DFT results

compound  case  functional  remark  stable charge state at the VBM of Si0.75Ge0.25 [e]  stable charge state at the CBM of Si0.75Ge0.25 [e]
interstitial H near the interface of SiO2 on Si0.75Ge0.25(001) strained to Si  0.9 Å into the Si0.75Ge0.25 from interface 2, bonded to 2 Si at charge +1, bonded to 1 Si at charge -1  TASK  one site in one model; shallow levels aren't counted  1  -1
N on Si's site near the interface of pseudomorphic Si0.75Ge0.25 on Si(001)  3.7 Å into the Si from interface 1  r2SCAN meta-GGA  one site in one model; shallow levels aren't counted  0.00  -1